Computed values

Crystal & Space group & Method & Result \\
\hline
Ta$_{4}$WN$_{5}$ & P-6m2, No. 187 & DFT-PBEsol & atomic volume 10.5 A^3/atom \\
MgZn$_{2}$S$_{3}$ & P3m1, No. 156 & DFT-PBEsol & density 3.424 g/cm3; mean NN distance 2.338 angstrom; a 3.852 angstrom; lattice parameter c 9.482 angstrom; avg. NN distance at the S site (4 neighbors) 2.363 angstrom \\